First-principles data

DFT-PBEsol predicts that a (101) slab of LaRu2P2 (I4/mmm) (11.4 Å film) (remark: doubtful: it includes the strain energy of another functional's geometry) has a surface energy per unit area of 1.78 J/m2.
DFT-PBEsol predicts that the (10-10) surface of PdTe2 (P-3m1) (17.5 Å film) has a surface energy per unit area of 0.59 J/m2.
DFT-PBE gives a (010) slab of Ta2NbC3 (Immm) (9.0 Å film) a surface energy per unit area of 1.51 J/m2.
DFT (LDA) predicts that a (010) slab of In4AlP3As2 (Cm) (8.3 Å film) (remark: doubtful: it includes the strain energy of another functional's geometry) has a surface energy per unit area of 0.76 J/m2.
DFT-PBE predicts that a (111) slab of face-centered cubic Au (14.2 Å film) (remark: doubtful: it includes the strain energy of another functional's geometry) has a surface energy per unit area of 0.68 J/m2. Measurements on Au (Fm-3m) find a mean surface energy of 1.4 J/m² (solid-vapor).
PW91 predicts that a (11-20) slab of ZrV2CN2 (P3m1) (4.5 Å film) (remark: doubtful: it includes the strain energy of another functional's geometry) has a surface energy per unit area of 2.43 J/m2.
DFT-r2SCAN predicts that a (100) slab of HfPtGe2 (Pmn21) (7.7 Å film) (remark: doubtful: it includes the strain energy of another functional's geometry) has a surface energy per unit area of 1.49 J/m2.
DFT-PBE gives a (100) slab of Hg2ZnTeS2 (Imm2) (8.6 Å film) a surface energy per unit area of 0.15 J/m2.
DFT-PBEsol gives a (11-20) slab of MgZnO2 (R-3m) (7.6 Å film) (remark: doubtful: it includes the strain energy of another functional's geometry) a surface energy per unit area of 2.21 J/m2.
DFT-PBE predicts that a (0001) slab of A-type Sc2O3 (5.6 Å film) (remark: doubtful: it includes the strain energy of another functional's geometry) has a surface energy per unit area of 0.35 J/m2.
DFT (LDA) predicts that a (010) slab of Bi4S3Te3 (Cm) (8.4 Å film) (remark: doubtful: it includes the strain energy of another functional's geometry) has a surface energy per unit area of 0.65 J/m2.
DFT-PBEsol predicts that a (10-10) slab of hexagonal PtPb (3.7 Å film) has a surface energy per unit area of 0.83 J/m2.
DFT-PBEsol gives a (11-20) slab of In2PSb (R-3m) (4.0 Å film) (remark: doubtful: it includes the strain energy of another functional's geometry) a surface energy per unit area of 0.50 J/m2.
EAM (force field) gives a (110) slab of TiAuAg2 (P4/mmm) (4.8 Å film) a surface energy per unit area of 0.90 J/m2.
RPBE predicts that a (110) slab of FeRu (P4/mmm) (7.3 Å film) (remark: doubtful: it includes the strain energy of another functional's geometry) has a surface energy per unit area of 2.65 J/m2.
DFT (LDA) predicts that a (11-20) slab of PbCdSeTe (R3m) (6.4 Å film) has a surface energy per unit area of 0.40 J/m2.
DFT-PBE predicts that a (001) slab of Al2SiO5 (Cmcm) (4.5 Å film) (remark: doubtful: it includes the strain energy of another functional's geometry) has a surface energy per unit area of 1.68 J/m2.
WC gives the (001) surface of B20 CoSi (P213) (11.0 Å film) (remark: doubtful: it includes the strain energy of another functional's geometry) a surface energy per unit area of 2.38 J/m2.
DFT-PBE predicts that a (110) slab of bcc W (9.0 Å film) has a surface energy per unit area of 3.25 J/m2. In experiments on W (Im-3m), the mean surface energy is 2.9 J/m² (crystal-vapour).
r2SCAN+D3(BJ)-ATM predicts that a (100) slab of Ti4O5 (I4/m) (6.6 Å film) has a surface energy per unit area of 1.78 J/m2.
DFT-PBE predicts that a (11-20) slab of Al2CS (R3m) (6.9 Å film) has a surface energy per unit area of 1.17 J/m2.
DFT-PBEsol gives a (11-20) slab of CdPbSTe (R3m) (4.2 Å film) a surface energy per unit area of 0.19 J/m2.
PET-OMat-S (machine-learned potential) predicts that a (11-20) slab of InGaPAs (R3m) (6.2 Å film) has a surface energy per unit area of 0.59 J/m2.
PET-OMat-S (machine-learned potential) gives a (110) slab of TiMoNi4 (C2/m) (7.5 Å film) a surface energy per unit area of 2.57 J/m2.